Mg4ZnGa in P4/mmm, (110) slab, thickness t = 4.6 Å by PBEsol -> surface energy 0.8 J/m2
ScTiSi in P4/nmm by optPBE-vdW -> formation energy -0.7 eV/atom
Nb4W2Mo3 in P-3m1, Sc substituting for Nb (14-fold site), 1 in 16 by r²SCAN+D3(BJ)-ATM -> substitution energy 1.1 eV
Pb7S2Se2Te3 in C2/m by r2SCAN -> lattice constant a 7.681 Å, lattice constant b 4.435 Å, lattice constant c 25.44 Å
Ga3Al2NP4 in Cm, (010) slab, thickness t = 7.5 Å by HSE06 -> mean distance to the nearest neighbour 2.150 Å, distance between the film's outermost nuclei 6.240 Å, shortest distance between two atoms 1.801 Å
BeZnSe2 in Pmn21, (010) slab, thickness t = 7.6 Å by HSEsol -> calculated band gap 3.5 eV
W3VS6Se2 in Imm2, S-site P (next to 3 W), 1-in-12 replacement by GFN1-xTB (tight binding) (remark: doubtful: it relaxed to a cell whose proportions differ from the given one's by over 8%) -> density of states within about 0.4 eV of the Fermi level 0.601 states/eV per atom
ordered In0.6Ga0.4As0.2Sb0.8 in Imm2, (100) slab, thickness t = 8.9 Å by r2SCAN -> ionization energy 4.8 eV
ordered In0.8Ga0.2P0.8Sb0.2 in Imm2, (100) slab, thickness t = 6.3 Å by HSE12s+SOC -> ionization energy 4.9 eV
ordered MoS0.5SeTe0.5 in R3m, neutral S antisite on the Te site, pure-element reservoirs, 24-atom supercell by vdW-DF3-opt2 (remark: doubtful: it includes the strain energy of another functional's geometry) -> formation energy -1.5 eV
Ti2ZrMoTe8 in P2/m, 2D sheet, 1 ML by rVV10 (remark: not the ground state) -> density of states within about 0.2 eV of the Fermi level 0.501 states/eV per atom, largest spin moment on one atom 1.182 μB
Cd3Zn2S3Te2 in Cm, Hg substituting for Cd (site 2 of 3), 1 in 9 by HSE06 -> calculated widest gap near the Fermi level 1.360 eV, calculated gap between filled and empty levels 1.360 eV
Ni3Si4 in R-3m, Si-site Sn (6-fold site), 1-in-16 replacement by rev-vdW-DF2 -> density of states within about 0.4 eV of the Fermi level 0.312 states/eV per atom
RbK2SnSb3 in Cm by SevenNet-l3i5 (machine-learned potential) -> shear modulus (Hill average) 5.07 GPa, Young's modulus (Hill average) 13.38 GPa, Poisson's ratio (Hill average) 0.320, longitudinal speed of sound in a polycrystal 2.257 km/s, transverse speed of sound in a polycrystal 1.161 km/s, elastic Debye temperature 112.4 K
tetragonal Sr2CoOsO6, (100) slab, thickness t = 5.5 Å by PBEsol+SOC (remark: doubtful) -> work function 4.0 eV
Sr2AgGa3Ge4 in C222, Ge-site Sb (site 1 of 3), 1-in-12 replacement by PBEsol -> density of states within about 0.4 eV of the Fermi level 0.320 states/eV per atom
Cs4IrO4 in C2/m, (010) slab, thickness t = 6.7 Å by r2SCAN -> ionization energy 1.3 eV
PtNi3Cu2Al4 in P3m1 by PBEsol -> density of states within about 0.2 eV of the Fermi level 0.516 states/eV per atom, shear modulus (Hill average) 47.71 GPa, Young's modulus (Hill average) 129.4 GPa, elastic constant C11 219.4 GPa, elastic constant C12 128.6 GPa, elastic constant C13 89.88 GPa
cesium hexachlorocerate(IV) in P-3m1, (0001) slab, thickness t = 18.0 Å by SCAN (remark: doubtful: it includes the strain energy of another functional's geometry) -> surface energy 0.1 J/m2
Cs2IBr3 in Cm by PET-OMAD-S (machine-learned potential) -> bulk modulus 9 GPa
Sr3SeTeS in C2/m by r²SCAN+SOC (remark: doubtful: it includes the strain energy of another functional's geometry) -> energy of mixing from Sr3SeTe2 and Sr3SeS2 in the P-3m1 structure 39.91 meV/atom
Ge2As2Te5 in P-3m1, Cd substituting for Ge, 25% Cd by LDA -> calculated gap between filled and empty levels 0.163 eV, calculated widest gap near the Fermi level 0.201 eV
Ca5AuZn4 in P4/mmm, neutral Zn vacancy (site 1 of 2), 40-atom cell by PBEsol -> density of states within about 0.4 eV of the Fermi level 0.683 states/eV per atom
Nb5Se4 in I4/m, Nb-site Y (7-fold site), 1-in-15 replacement by TM -> density of states within about 0.4 eV of the Fermi level 0.523 states/eV per atom
Sr2NbN3 in C2/c, (001) surface, 6.2 Å film by HSE06 -> ionization energy 4.3 eV
P4N6O in Pnnm, (010) surface, 3.4 Å film by AM05 -> ionization energy 5.7 eV
TaNb2Al in P4/mmm, (110) slab, thickness t = 11.9 Å by optPBE-vdW (remark: doubtful: it includes the strain energy of another functional's geometry) -> surface energy 2.2 J/m2
Sr2Pb in Pnma, (110) surface, 9.1 Å film by rev-vdW-DF2 (remark: doubtful) -> work function 2.9 eV
Na2PdZnO4 in P2/m by LDA (remark: doubtful: the gap is so narrow that the bands may be inverted) -> mean electron effective mass 0.59 m_e
PdNiAuIn2 in P3m1 by MACE-MPA-0 (machine-learned potential) (remark: without LO-TO splitting) -> highest zone-center phonon frequency 198 cm-1
In6GaP5As2 in Cm, neutral As antisite on the P site (site 4 of 5), 42-atom supercell by r2SCAN -> calculated widest gap near the Fermi level 0.345 eV, calculated gap between filled and empty levels 0.345 eV
VIr2 in I41/amd, (001) surface, 5.8 Å film by PBEsol -> net magnetic moment 0.0 μB/atom